Relaxed structures from a DFT study of a Ga vacancy near the interface of pseudomorphic Al0.25Ga0.75N on GaN(0001)

They can include metastable forms and reference structures, such as a clean host or a free molecule. Learned potentials proposed many of the starting structures, and made any amorphous part.

A periodic cell (Al20Ga139N160, charge +1), relaxed in r2SCAN:
319
Lattice="12.7344 0 0 0 11.0283 0 0 0 25.7721" pbc="T T T"
N 9.504 1.871 0.648
N 6.318 1.83 0.72
N 1.529 4.545 0.709
N 4.699 4.527 0.727
N 7.915 4.603 0.707
N 11.105 4.644 0.694
N 6.352 7.323 0.67
N 0.03 7.437 0.68
N 3.159 7.362 0.725
N 9.554 7.389 0.711
N 4.822 10.069 0.723
N 7.974 10.112 0.709
N 11.184 10.193 0.702
N 3 1.583 0.837
N 1.729 10.376 0.881
Ga 11.173 1.046 1.246
Ga 7.949 0.923 1.335
Ga 12.643 3.591 1.256
Ga 9.517 3.7 1.32
Ga 1.566 6.423 1.342
Ga 4.758 6.404 1.34
Ga 7.957 6.442 1.336
Ga 11.158 6.481 1.333
Ga 6.406 9.151 1.345
Ga 9.58 9.23 1.343
N 1.76 0.805 1.403
Ga 4.781 0.847 1.381
Ga 3.09 3.603 1.368
Ga 6.337 3.667 1.356
Ga 3.252 9.191 1.392
Ga 0.028 9.29 1.363
N 1.727 0.836 2.989
N 11.188 0.924 3.211
N 0.015 3.637 3.219
N 4.836 0.88 3.312
N 7.996 0.909 3.285
N 3.19 3.642 3.294
N 6.381 3.659 3.3
N 9.561 3.671 3.271
N 1.603 6.411 3.287
N 4.796 6.403 3.289
N 7.98 6.425 3.287
N 11.169 6.428 3.281
N 3.245 9.144 3.319
N 0.034 9.188 3.29
N 6.408 9.163 3.295
N 9.587 9.189 3.288
Ga 0.062 1.802 3.806
Ga 3.247 1.801 3.88
Ga 6.413 1.826 3.942
Ga 9.588 1.837 3.903
Ga 1.592 4.569 3.907
Ga 4.79 4.571 3.932
Ga 7.974 4.588 3.928
Ga 11.159 4.577 3.897
Ga 0.019 7.341 3.928
Ga 3.207 7.308 3.941
Ga 6.388 7.328 3.938
Ga 9.573 7.346 3.925
Ga 1.653 10.065 3.879
Ga 7.991 10.098 3.931
Ga 11.171 10.117 3.906
Ga 4.829 10.074 3.958
N 0.055 1.806 5.781
N 3.199 1.809 5.831
N 1.622 10.107 5.83
N 6.395 1.825 5.887
N 9.585 1.826 5.856
N 1.605 4.577 5.856
N 4.79 4.576 5.879
N 7.979 4.583 5.878
N 11.169 4.577 5.851
N 0.021 7.343 5.873
N 3.2 7.33 5.885
N 6.384 7.334 5.886
N 9.572 7.341 5.875
N 4.805 10.088 5.895
N 7.984 10.096 5.88
N 11.167 10.104 5.855
Ga 1.619 0.901 6.505
Ga 4.799 0.903 6.514
Ga 7.991 0.907 6.519
Ga 11.182 0.912 6.486
Ga 0.021 3.646 6.485
Ga 3.195 3.653 6.5
Ga 6.387 3.664 6.525
Ga 9.574 3.664 6.507
Ga 1.606 6.413 6.517
Ga 4.793 6.414 6.528
Ga 7.981 6.42 6.523
Ga 11.164 6.417 6.51
Ga 0.025 9.186 6.497
Ga 3.205 9.173 6.514
Ga 6.397 9.171 6.532
Ga 9.578 9.181 6.516
N 11.167 0.914 8.443
N 0.013 3.656 8.444
N 1.607 0.908 8.452
N 4.788 0.91 8.464
N 7.979 0.91 8.469
N 3.195 3.66 8.454
N 6.381 3.667 8.476
N 9.566 3.667 8.46
N 1.604 6.418 8.466
N 4.788 6.421 8.476
N 7.975 6.424 8.473
N 11.158 6.421 8.462
N 0.019 9.184 8.451
N 3.194 9.18 8.466
N 6.385 9.179 8.479
N 9.571 9.182 8.468
Ga 0.016 1.826 9.106
Ga 3.197 1.827 9.108
Ga 6.383 1.827 9.111
Ga 9.572 1.829 9.102
Ga 1.603 4.579 9.101
Ga 4.784 4.582 9.111
Ga 7.976 4.586 9.113
Ga 11.158 4.583 9.102
Ga 0.013 7.344 9.102
Ga 3.194 7.339 9.112
Ga 6.381 7.34 9.117
Ga 9.568 7.342 9.111
Ga 1.605 10.1 9.109
Ga 4.789 10.1 9.111
Ga 7.977 10.101 9.114
Ga 11.163 10.105 9.101
N 0.009 1.829 11.059
N 3.189 1.832 11.058
N 6.374 1.829 11.066
N 9.561 1.832 11.055
N 1.599 4.589 11.058
N 4.777 4.589 11.066
N 7.969 4.59 11.067
N 11.15 4.59 11.058
N 0.007 7.349 11.055
N 3.189 7.344 11.066
N 6.374 7.345 11.067
N 9.559 7.344 11.065
N 1.597 10.106 11.062
N 4.784 10.105 11.065
N 7.965 10.105 11.068
N 11.154 10.107 11.057
Ga 1.599 0.915 11.709
Ga 4.78 0.914 11.709
Ga 7.969 0.916 11.708
Ga 11.149 0.915 11.707
Ga 0.006 3.67 11.696
Ga 3.187 3.668 11.709
Ga 6.373 3.67 11.698
Ga 9.559 3.669 11.706
Ga 1.595 6.428 11.706
Ga 4.781 6.428 11.71
Ga 7.965 6.429 11.711
Ga 11.152 6.428 11.705
Ga 0.006 9.184 11.707
Ga 3.189 9.185 11.698
Ga 6.373 9.184 11.71
Ga 9.56 9.186 11.696
N -0.001 3.675 13.644
N 6.364 3.675 13.646
N 3.182 9.189 13.647
N 9.551 9.19 13.645
N 1.621 0.936 13.669
N 4.742 0.936 13.67
N 7.989 0.937 13.669
N 11.111 0.936 13.668
N 3.181 3.639 13.67
N 9.55 3.64 13.668
N 1.559 6.449 13.668
N 4.804 6.45 13.671
N 7.927 6.45 13.671
N 11.174 6.45 13.667
N -0.001 9.154 13.668
N 6.365 9.154 13.671
Al 3.181 1.838 14.277
Ga 6.364 1.838 14.289
Al 9.549 1.838 14.275
Ga 12.733 1.839 14.289
Ga 1.589 4.595 14.29
Ga 4.772 4.594 14.29
Ga 7.956 4.594 14.288
Ga 11.141 4.595 14.287
Al -0.001 7.352 14.276
Ga 3.181 7.352 14.29
Al 6.364 7.352 14.277
Ga 9.55 7.353 14.287
Ga 1.59 10.109 14.289
Ga 4.772 10.109 14.291
Ga 7.958 10.109 14.288
Ga 11.142 10.109 14.288
N 3.174 1.842 16.175
N 9.541 1.842 16.172
N 6.355 1.877 16.249
N 12.725 1.879 16.249
N 1.552 4.582 16.25
N 7.917 4.58 16.248
N 11.165 4.582 16.247
N 6.356 7.356 16.174
N 9.543 7.393 16.247
N 12.728 7.357 16.174
N 1.615 10.096 16.25
N 7.98 10.095 16.248
N 11.105 10.095 16.248
N 4.795 4.581 16.25
N 3.174 7.393 16.252
N 4.734 10.095 16.251
Al 6.354 3.68 16.849
Ga 9.541 3.674 16.849
Al 12.725 3.682 16.849
Ga 7.943 6.441 16.849
Al 9.542 9.196 16.847
Ga 1.588 0.927 16.854
Ga 4.757 0.926 16.857
Ga 7.953 0.927 16.851
Ga 11.126 0.927 16.851
Ga 3.172 3.672 16.856
Ga 1.577 6.441 16.857
Ga 4.77 6.44 16.855
Ga 11.141 6.443 16.851
Al 3.173 9.195 16.854
Ga 6.356 9.188 16.854
Ga 12.727 9.189 16.854
N 6.345 3.683 18.747
N 12.719 3.687 18.745
N 9.538 9.201 18.744
N 1.605 0.947 18.817
N 4.719 0.945 18.821
N 7.97 0.948 18.814
N 11.091 0.947 18.813
N 3.164 3.642 18.821
N 9.534 3.648 18.811
N 1.545 6.46 18.823
N 4.789 6.458 18.819
N 7.909 6.462 18.81
N 11.164 6.465 18.814
N 3.166 9.201 18.753
N 6.348 9.161 18.817
N 12.723 9.164 18.818
Al 3.16 1.844 19.427
Al 9.53 1.848 19.41
Ga 6.343 1.851 19.419
Ga 12.714 1.855 19.411
Ga 1.571 4.599 19.424
Ga 4.758 4.598 19.422
Ga 7.932 4.601 19.41
Ga 11.13 4.604 19.411
Ga 3.168 7.371 19.426
Al 6.349 7.359 19.414
Ga 9.535 7.368 19.41
Al 12.721 7.366 19.42
Ga 1.582 10.12 19.426
Ga 4.751 10.115 19.427
Ga 7.948 10.114 19.412
Ga 11.124 10.116 19.418
N 3.144 1.841 21.328
N 9.521 1.851 21.304
N 6.342 7.359 21.308
N 12.721 7.377 21.318
N 6.328 1.883 21.386
N 12.702 1.895 21.375
N 1.538 4.584 21.395
N 4.771 4.581 21.391
N 7.894 4.587 21.372
N 11.151 4.597 21.375
N 3.162 7.412 21.395
N 9.531 7.405 21.373
N 1.606 10.12 21.398
N 4.717 10.102 21.398
N 7.971 10.101 21.375
N 11.098 10.106 21.387
Ga 4.729 0.933 22.001
Ga 7.933 0.933 21.97
Ga 11.109 0.945 21.973
Ga 1.545 0.95 22
Ga 3.155 3.664 22.003
Al 6.337 3.685 21.98
Ga 9.521 3.687 21.964
Al 12.702 3.69 21.978
Ga 1.566 6.449 21.983
Ga 4.758 6.445 21.983
Ga 7.933 6.449 21.97
Ga 11.131 6.46 21.973
Al 3.155 9.212 22.005
Ga 6.348 9.19 21.975
Al 9.533 9.205 21.973
Ga 12.727 9.207 21.995
N 7.945 0.951 23.931
N 11.059 0.968 23.937
N 6.33 3.683 23.876
N 9.516 3.661 23.921
N 12.688 3.702 23.876
N 1.538 6.462 23.946
N 4.779 6.453 23.948
N 7.908 6.468 23.93
N 11.169 6.495 23.934
N 3.14 9.226 23.92
N 6.35 9.152 23.936
N 9.54 9.213 23.869
N 4.67 0.947 23.983
N 1.518 0.993 23.991
N 3.142 3.6 23.989
N 0.013 9.197 23.978
Ga 6.321 1.85 24.538
Al 9.495 1.865 24.526
Ga 1.553 4.6 24.53
Ga 4.739 4.583 24.544
Ga 7.92 4.608 24.527
Ga 11.1 4.636 24.517
Ga 3.159 7.37 24.543
Al 6.347 7.35 24.543
Ga 9.533 7.38 24.53
Ga 4.766 10.104 24.549
Ga 7.946 10.118 24.528
Ga 11.123 10.136 24.524
Al 3.089 1.798 24.606
Ga 12.629 1.905 24.631
Al 12.73 7.388 24.551
Ga 1.582 10.195 24.594

A periodic cell (Al20Ga139N160, charge +1, net moment 2 μB), relaxed in r2SCAN:
319
Lattice="12.7344 0 0 0 11.0283 0 0 0 25.7721" pbc="T T T"
N 3.377 1.952 0.594
N 12.529 1.963 0.633
N 1.596 9.872 0.632
N 6.37 1.84 0.707
N 9.542 1.838 0.664
N 1.59 4.607 0.709
N 4.78 4.598 0.707
N 7.956 4.592 0.709
N 11.137 4.602 0.708
N 3.19 7.349 0.708
N 12.728 7.349 0.665
N 6.369 7.351 0.663
N 9.546 7.353 0.708
N 4.782 10.105 0.708
N 7.959 10.107 0.708
N 11.13 10.104 0.708
Ga 7.961 0.915 1.34
Ga 6.369 3.676 1.349
Ga 9.546 3.671 1.337
Ga 4.791 6.438 1.34
Ga 7.953 6.432 1.337
Ga 11.135 6.441 1.34
Ga 1.587 6.45 1.339
Ga 6.377 9.177 1.339
Ga 4.8 0.893 1.361
Ga 11.1 0.891 1.361
Ga 0.006 3.728 1.371
Ga 3.174 3.715 1.361
Ga 3.231 9.175 1.371
Ga 9.538 9.183 1.351
Ga 12.686 9.172 1.361
N 4.78 0.916 3.3
N 7.959 0.918 3.293
N 11.13 0.915 3.3
N 3.183 3.685 3.3
N 6.366 3.675 3.299
N 9.549 3.673 3.292
N 12.732 3.688 3.307
N 1.589 6.436 3.294
N 4.779 6.435 3.293
N 7.956 6.434 3.292
N 11.139 6.436 3.293
N 3.191 9.186 3.307
N 6.366 9.188 3.293
N 9.549 9.191 3.301
N 12.724 9.184 3.3
N 1.591 0.92 3.545
Ga 6.376 1.841 3.942
Ga 9.539 1.842 3.945
Ga 3.226 1.864 3.95
Ga 12.687 1.864 3.944
Ga 4.784 4.603 3.942
Ga 7.959 4.598 3.936
Ga 11.129 4.604 3.941
Ga 3.187 7.341 3.942
Ga 12.728 7.343 3.946
Ga 6.37 7.353 3.942
Ga 9.545 7.353 3.939
Ga 1.59 10.058 3.945
Ga 7.957 10.108 3.94
Ga 1.591 4.602 3.951
Ga 4.782 10.106 3.951
Ga 11.135 10.107 3.951
N 3.19 1.843 5.9
N 6.368 1.838 5.89
N 9.548 1.839 5.891
N 12.726 1.843 5.897
N 1.591 4.598 5.895
N 4.776 4.597 5.89
N 7.958 4.596 5.887
N 11.14 4.597 5.889
N 3.184 7.351 5.89
N 6.367 7.353 5.891
N 9.549 7.353 5.889
N 12.732 7.351 5.892
N 1.591 10.102 5.897
N 4.776 10.11 5.896
N 7.958 10.11 5.889
N 11.14 10.11 5.895
Ga 1.59 0.92 6.53
Ga 4.782 0.918 6.539
Ga 7.957 0.918 6.535
Ga 11.134 0.918 6.539
Ga 3.185 3.685 6.539
Ga 6.368 3.677 6.533
Ga 9.548 3.678 6.534
Ga 12.731 3.685 6.538
Ga 1.591 6.437 6.537
Ga 4.777 6.434 6.535
Ga 7.958 6.433 6.532
Ga 11.138 6.434 6.535
Ga 3.188 9.186 6.539
Ga 6.369 9.189 6.535
Ga 9.546 9.189 6.535
Ga 12.727 9.187 6.539
N 1.591 0.92 8.478
N 4.775 0.92 8.485
N 7.958 0.919 8.483
N 11.141 0.92 8.484
N 3.183 3.678 8.485
N 6.366 3.677 8.484
N 9.55 3.677 8.482
N 12.733 3.678 8.486
N 1.591 6.435 8.484
N 4.774 6.434 8.483
N 7.958 6.434 8.481
N 11.141 6.434 8.483
N 3.183 9.191 8.487
N 6.367 9.191 8.483
N 9.549 9.191 8.485
N 12.733 9.191 8.485
Ga -0.001 1.838 9.124
Ga 3.183 1.839 9.122
Ga 6.367 1.839 9.126
Ga 9.549 1.84 9.123
Ga 1.592 4.597 9.127
Ga 4.775 4.597 9.126
Ga 7.959 4.597 9.124
Ga 11.139 4.597 9.126
Ga 3.183 7.351 9.127
Ga 6.367 7.353 9.123
Ga 9.549 7.351 9.125
Ga 12.733 7.352 9.124
Ga 1.59 10.111 9.125
Ga 4.777 10.11 9.126
Ga 7.957 10.111 9.126
Ga 11.142 10.11 9.126
N 0 1.836 11.075
N 3.183 1.839 11.07
N 6.367 1.836 11.076
N 9.55 1.839 11.071
N 1.593 4.597 11.076
N 4.773 4.597 11.076
N 7.961 4.597 11.075
N 11.14 4.597 11.076
N -0.001 7.353 11.072
N 3.183 7.35 11.077
N 6.367 7.353 11.071
N 9.55 7.35 11.076
N 1.589 10.112 11.075
N 4.777 10.112 11.076
N 7.956 10.112 11.076
N 11.144 10.112 11.076
Ga 1.593 0.921 11.717
Ga 4.773 0.921 11.717
Ga 7.96 0.921 11.717
Ga 11.14 0.921 11.717
Ga -0.001 3.677 11.706
Ga 3.183 3.675 11.717
Ga 6.367 3.677 11.706
Ga 9.55 3.675 11.717
Ga 1.589 6.435 11.717
Ga 4.777 6.435 11.717
Ga 7.957 6.435 11.716
Ga 11.143 6.435 11.717
Ga -0.001 9.19 11.717
Ga 3.183 9.191 11.706
Ga 6.367 9.189 11.717
Ga 9.55 9.191 11.706
N 9.55 9.191 13.65
N 1.622 0.938 13.674
N 4.744 0.938 13.674
N 7.989 0.938 13.674
N 11.111 0.938 13.674
N 3.183 3.641 13.674
N 9.55 3.641 13.673
N -0.001 3.677 13.65
N 6.366 3.677 13.65
N 1.56 6.452 13.674
N 4.806 6.452 13.674
N 7.927 6.452 13.673
N 11.173 6.452 13.674
N -0.001 9.156 13.674
N 3.183 9.191 13.65
N 6.366 9.155 13.674
Ga -0.001 1.839 14.29
Al 3.183 1.839 14.277
Ga 6.367 1.839 14.289
Al 9.55 1.839 14.277
Ga 1.591 4.596 14.289
Ga 4.775 4.596 14.289
Ga 7.958 4.596 14.289
Ga 11.142 4.596 14.289
Al -0.001 7.353 14.276
Ga 3.183 7.354 14.289
Al 6.367 7.353 14.276
Ga 9.55 7.353 14.289
Ga 1.591 10.11 14.29
Ga 4.774 10.11 14.29
Ga 7.959 10.11 14.289
Ga 11.142 10.11 14.289
N 3.183 1.839 16.171
N 9.55 1.839 16.17
N 0 1.875 16.246
N 6.367 1.875 16.245
N 1.56 4.578 16.246
N 4.806 4.578 16.245
N 7.928 4.578 16.245
N 11.173 4.578 16.245
N -0.001 7.353 16.17
N 3.183 7.389 16.245
N 6.367 7.353 16.17
N 9.55 7.389 16.245
N 1.622 10.093 16.246
N 4.744 10.092 16.246
N 7.989 10.092 16.244
N 11.111 10.092 16.245
Ga 1.597 0.924 16.846
Ga 4.769 0.924 16.846
Ga 7.965 0.923 16.845
Ga 11.136 0.924 16.846
Al -0.001 3.677 16.842
Ga 3.183 3.67 16.846
Al 6.367 3.677 16.842
Ga 9.55 3.67 16.846
Ga 1.585 6.438 16.844
Ga 4.781 6.438 16.845
Ga 7.952 6.437 16.846
Ga 11.148 6.438 16.846
Ga -0.001 9.184 16.846
Al 3.183 9.191 16.842
Ga 6.367 9.184 16.845
Al 9.549 9.191 16.842
N 6.367 3.678 18.735
N 12.733 3.678 18.736
N 3.183 9.191 18.736
N 9.549 9.191 18.734
N 1.624 0.939 18.807
N 4.742 0.94 18.805
N 7.992 0.939 18.804
N 11.109 0.939 18.805
N 3.184 3.639 18.806
N 9.55 3.639 18.804
N 1.558 6.454 18.803
N 4.809 6.454 18.804
N 7.926 6.453 18.805
N 11.174 6.454 18.804
N -0.001 9.153 18.805
N 6.368 9.152 18.803
Al 3.184 1.84 19.402
Ga 6.369 1.846 19.402
Al 9.549 1.84 19.402
Ga 12.733 1.846 19.401
Ga 1.585 4.595 19.4
Ga 4.783 4.594 19.402
Ga 7.953 4.593 19.405
Ga 11.145 4.594 19.402
Al -0.001 7.352 19.402
Ga 3.184 7.358 19.402
Al 6.367 7.353 19.404
Ga 9.55 7.359 19.404
Ga 1.597 10.106 19.401
Ga 4.771 10.106 19.4
Ga 7.964 10.107 19.404
Ga 11.134 10.106 19.4
N 3.183 1.839 21.299
N 9.548 1.84 21.294
N -0.001 7.351 21.294
N 6.368 7.353 21.296
N 6.369 1.878 21.363
N 12.733 1.878 21.368
N 1.558 4.581 21.361
N 4.81 4.579 21.363
N 7.926 4.577 21.367
N 11.173 4.578 21.364
N 3.184 7.389 21.364
N 9.55 7.391 21.366
N 1.624 10.091 21.368
N 4.745 10.089 21.36
N 7.991 10.091 21.366
N 11.106 10.09 21.361
Ga 1.596 0.923 21.948
Ga 4.776 0.92 21.951
Ga 7.965 0.923 21.963
Ga 11.129 0.921 21.954
Al -0.001 3.684 21.956
Ga 3.184 3.678 21.951
Al 6.368 3.677 21.965
Ga 9.55 3.67 21.964
Ga 1.585 6.44 21.963
Ga 4.783 6.438 21.963
Ga 7.952 6.437 21.965
Ga 11.147 6.438 21.963
Al 3.188 9.189 21.956
Ga 6.369 9.182 21.963
Al 9.548 9.19 21.965
Ga 12.727 9.181 21.953
N 1.623 0.94 23.937
N 4.745 0.935 23.912
N 7.993 0.939 23.926
N 11.103 0.935 23.915
N 3.181 3.645 23.912
N 9.552 3.636 23.927
N 0.002 3.686 23.852
N 6.365 3.676 23.863
N 1.557 6.458 23.927
N 4.81 6.454 23.925
N 7.924 6.452 23.926
N 11.177 6.455 23.926
N 6.367 9.15 23.926
N 3.19 9.191 23.852
N 9.549 9.19 23.863
N 12.727 9.151 23.915
Al 3.188 1.843 24.479
Ga 6.368 1.842 24.519
Al 9.55 1.838 24.53
Ga 12.73 1.846 24.48
Ga 1.588 4.599 24.518
Ga 4.779 4.595 24.52
Ga 7.955 4.593 24.524
Ga 11.145 4.596 24.52
Ga 3.186 7.358 24.52
Al 6.368 7.352 24.533
Ga 9.548 7.356 24.523
Al 12.732 7.355 24.53
Ga 1.595 10.106 24.479
Ga 4.775 10.107 24.518
Ga 7.962 10.107 24.523
Ga 11.135 10.107 24.518

A periodic cell (Al20Ga139N160, charge -1, net moment 2 μB), relaxed in r2SCAN:
319
Lattice="12.7344 0 0 0 11.0283 0 0 0 25.7721" pbc="T T T"
N 3.317 1.919 0.6
N 12.552 1.946 0.645
N 1.592 9.895 0.644
N 6.39 1.835 0.72
N 9.553 1.834 0.674
N 1.597 4.609 0.714
N 4.785 4.62 0.721
N 7.961 4.593 0.718
N 11.146 4.6 0.72
N 12.729 7.35 0.675
N 3.192 7.362 0.719
N 6.375 7.362 0.672
N 9.55 7.353 0.718
N 4.786 10.113 0.713
N 7.966 10.109 0.717
N 11.133 10.103 0.717
Ga 4.725 0.943 1.334
Ga 7.963 0.922 1.348
Ga 3.179 3.628 1.333
Ga 6.357 3.67 1.346
Ga 9.555 3.666 1.343
Ga 1.595 6.443 1.344
Ga 4.788 6.44 1.346
Ga 7.952 6.434 1.342
Ga 11.145 6.436 1.348
Ga 6.369 9.194 1.344
Ga 11.13 0.898 1.372
Ga 0.028 3.698 1.376
Ga 3.217 9.206 1.379
Ga 9.544 9.187 1.359
Ga 12.706 9.184 1.372
N 4.773 0.918 3.298
N 7.958 0.919 3.304
N 11.126 0.915 3.311
N 3.181 3.678 3.298
N 6.365 3.675 3.303
N 9.548 3.672 3.3
N 12.73 3.681 3.315
N 1.588 6.435 3.302
N 4.777 6.436 3.304
N 7.955 6.434 3.3
N 11.139 6.432 3.303
N 3.185 9.187 3.316
N 6.366 9.189 3.302
N 9.547 9.188 3.311
N 12.722 9.178 3.311
N 1.568 0.905 3.426
Ga 0.019 1.819 3.917
Ga 3.141 1.816 3.886
Ga 6.353 1.834 3.928
Ga 9.546 1.837 3.943
Ga 1.597 4.589 3.934
Ga 4.765 4.589 3.927
Ga 7.954 4.592 3.931
Ga 11.141 4.591 3.937
Ga -0.001 7.348 3.943
Ga 9.548 7.35 3.937
Ga 3.182 7.353 3.937
Ga 6.364 7.354 3.938
Ga 1.584 10.136 3.918
Ga 4.77 10.12 3.936
Ga 7.954 10.111 3.937
Ga 11.142 10.109 3.947
N 3.19 1.843 5.893
N 6.365 1.837 5.891
N 9.543 1.837 5.899
N 12.711 1.847 5.908
N 1.588 4.595 5.896
N 4.774 4.596 5.89
N 7.956 4.595 5.891
N 11.135 4.597 5.895
N 3.183 7.347 5.896
N 12.729 7.346 5.899
N 6.366 7.352 5.896
N 9.547 7.352 5.895
N 1.587 10.086 5.909
N 4.774 10.107 5.896
N 7.956 10.108 5.896
N 11.138 10.107 5.902
Ga 1.587 0.917 6.481
Ga 4.766 0.923 6.518
Ga 7.952 0.919 6.525
Ga 11.139 0.922 6.529
Ga 3.182 3.668 6.517
Ga 6.362 3.674 6.52
Ga 9.546 3.675 6.525
Ga 12.729 3.674 6.525
Ga 1.59 6.429 6.525
Ga 4.773 6.429 6.523
Ga 7.955 6.431 6.524
Ga 11.138 6.431 6.527
Ga 0 9.187 6.529
Ga 3.178 9.188 6.526
Ga 6.362 9.191 6.525
Ga 9.547 9.19 6.528
N 1.587 0.918 8.468
N 4.774 0.917 8.482
N 7.955 0.918 8.484
N 11.135 0.916 8.49
N 3.181 3.678 8.482
N 6.364 3.675 8.483
N 9.547 3.676 8.484
N 12.73 3.679 8.49
N 1.589 6.433 8.485
N 4.773 6.432 8.483
N 7.956 6.432 8.483
N 11.138 6.432 8.486
N 3.184 9.187 8.49
N 6.365 9.189 8.484
N 9.546 9.188 8.489
N 12.727 9.187 8.49
Ga 0.001 1.834 9.105
Ga 3.176 1.835 9.101
Ga 6.362 1.836 9.114
Ga 9.547 1.837 9.115
Ga 1.591 4.595 9.114
Ga 4.771 4.594 9.113
Ga 7.956 4.594 9.115
Ga 11.139 4.595 9.117
Ga 9.547 7.35 9.117
Ga 3.182 7.35 9.116
Ga 6.364 7.351 9.113
Ga 12.732 7.351 9.115
Ga 1.588 10.114 9.105
Ga 4.774 10.11 9.114
Ga 7.954 10.11 9.117
Ga 11.14 10.109 9.118
N 3.181 1.838 11.064
N 6.365 1.836 11.074
N 9.548 1.838 11.071
N 12.732 1.835 11.07
N 1.592 4.596 11.075
N 4.772 4.596 11.073
N 7.959 4.596 11.074
N 11.137 4.596 11.076
N 3.182 7.348 11.075
N 9.548 7.349 11.076
N 6.365 7.352 11.069
N 12.732 7.351 11.071
N 1.587 10.111 11.07
N 4.777 10.11 11.075
N 7.954 10.11 11.076
N 11.142 10.11 11.077
Ga 1.591 0.92 11.704
Ga 4.77 0.92 11.706
Ga 7.958 0.92 11.71
Ga 11.14 0.92 11.707
Ga 3.182 3.672 11.706
Ga 6.365 3.676 11.698
Ga 9.548 3.674 11.71
Ga 12.732 3.675 11.695
Ga 1.588 6.433 11.709
Ga 4.775 6.433 11.709
Ga 7.955 6.434 11.71
Ga 11.142 6.434 11.711
Ga -0.001 9.189 11.707
Ga 3.181 9.191 11.695
Ga 6.364 9.188 11.709
Ga 9.548 9.19 11.7
N 6.366 3.677 13.646
N 12.732 3.676 13.645
N 3.182 9.191 13.645
N 9.549 9.19 13.648
N 1.622 0.938 13.668
N 4.743 0.937 13.669
N 7.989 0.937 13.671
N 11.11 0.937 13.67
N 3.182 3.64 13.669
N 9.549 3.641 13.671
N 1.559 6.451 13.671
N 4.806 6.452 13.67
N 7.927 6.451 13.671
N 11.172 6.452 13.672
N 6.366 9.154 13.671
N 12.733 9.155 13.67
Ga -0.001 1.839 14.284
Al 3.182 1.838 14.271
Ga 6.366 1.839 14.285
Al 9.55 1.838 14.273
Ga 1.59 4.595 14.284
Ga 4.774 4.595 14.284
Ga 7.957 4.595 14.286
Ga 11.142 4.595 14.286
Al -0.001 7.353 14.272
Ga 3.183 7.353 14.284
Al 6.366 7.352 14.273
Ga 9.549 7.353 14.287
Ga 1.591 10.11 14.283
Ga 4.774 10.11 14.284
Ga 7.958 10.11 14.286
Ga 11.141 10.11 14.285
N 3.184 1.839 16.164
N 9.55 1.839 16.166
N -0.001 1.875 16.24
N 6.367 1.875 16.24
N 1.56 4.578 16.24
N 4.806 4.578 16.24
N 7.928 4.578 16.242
N 11.173 4.578 16.241
N -0.001 7.353 16.166
N 3.184 7.389 16.24
N 6.368 7.353 16.166
N 9.55 7.389 16.243
N 1.622 10.092 16.24
N 4.744 10.092 16.24
N 7.99 10.092 16.241
N 11.111 10.092 16.241
Ga 1.598 0.924 16.845
Ga 4.769 0.924 16.845
Ga 7.965 0.923 16.847
Ga 11.136 0.924 16.847
Al -0.001 3.677 16.841
Ga 3.183 3.67 16.845
Al 6.367 3.677 16.842
Ga 9.55 3.67 16.848
Ga 1.585 6.438 16.845
Ga 4.781 6.438 16.847
Ga 7.952 6.437 16.85
Ga 11.148 6.438 16.848
Ga 0 9.184 16.846
Al 3.183 9.191 16.841
Ga 6.367 9.184 16.847
Al 9.55 9.191 16.843
N -0.001 3.678 18.73
N 6.369 3.678 18.731
N 3.184 9.191 18.73
N 9.55 9.191 18.733
N 1.625 0.94 18.798
N 4.744 0.94 18.798
N 7.993 0.939 18.801
N 11.109 0.94 18.801
N 3.184 3.641 18.798
N 9.55 3.639 18.803
N 1.559 6.455 18.799
N 4.81 6.455 18.8
N 7.926 6.453 18.804
N 11.176 6.454 18.802
N 0 9.153 18.801
N 6.369 9.152 18.801
Ga 0.001 1.847 19.408
Al 3.185 1.841 19.404
Ga 6.369 1.847 19.41
Al 9.551 1.84 19.41
Ga 1.586 4.595 19.407
Ga 4.783 4.594 19.41
Ga 7.953 4.592 19.415
Ga 11.148 4.594 19.412
Al 0.001 7.353 19.409
Ga 3.185 7.36 19.41
Al 6.368 7.353 19.411
Ga 9.551 7.36 19.414
Ga 1.599 10.107 19.408
Ga 4.771 10.107 19.407
Ga 7.965 10.108 19.413
Ga 11.136 10.107 19.409
N 3.187 1.842 21.286
N 9.551 1.841 21.295
N 0.001 7.354 21.294
N 6.369 7.353 21.297
N 0.001 1.88 21.36
N 6.371 1.879 21.361
N 1.558 4.582 21.356
N 4.812 4.58 21.361
N 7.927 4.577 21.369
N 11.175 4.579 21.365
N 3.185 7.391 21.363
N 9.552 7.392 21.368
N 1.627 10.092 21.36
N 4.746 10.089 21.356
N 7.993 10.092 21.366
N 11.109 10.091 21.361
Ga 1.605 0.928 21.966
Ga 4.772 0.923 21.97
Ga 7.966 0.926 21.98
Ga 11.137 0.924 21.971
Al 0.003 3.682 21.97
Ga 3.184 3.674 21.97
Al 6.366 3.677 21.98
Ga 9.553 3.669 21.98
Ga 1.587 6.44 21.978
Ga 4.783 6.438 21.98
Ga 7.952 6.438 21.979
Ga 11.152 6.439 21.979
Ga 0 9.185 21.971
Al 3.188 9.192 21.969
Ga 6.367 9.184 21.977
Al 9.551 9.192 21.977
N 1.634 0.946 23.915
N 4.749 0.933 23.905
N 7.998 0.942 23.93
N 11.111 0.937 23.919
N 9.555 3.636 23.933
N 0.006 3.684 23.855
N 3.18 3.65 23.905
N 6.365 3.676 23.868
N 1.559 6.463 23.93
N 4.812 6.457 23.93
N 7.926 6.453 23.932
N 11.181 6.456 23.932
N -0.001 9.156 23.919
N 3.19 9.196 23.854
N 6.371 9.151 23.929
N 9.553 9.191 23.867
Ga 0.022 1.84 24.515
Ga 6.358 1.84 24.549
Al 9.558 1.836 24.549
Ga 1.595 4.596 24.538
Ga 4.771 4.59 24.549
Ga 7.953 4.589 24.541
Ga 11.156 4.591 24.541
Al 0.004 7.361 24.549
Ga 3.187 7.367 24.54
Al 6.368 7.354 24.548
Ga 9.553 7.357 24.539
Ga 1.603 10.131 24.512
Ga 4.773 10.116 24.537
Ga 7.964 10.111 24.538
Ga 11.143 10.11 24.535
Al 3.197 1.849 24.568
